Computed values

| Crystal | Space group | Functional | E_f [eV atom⁻¹] |
|---|---|---|---|
| Al₅N₄As | R-3m, rhombohedral | r²SCAN | -0.94 |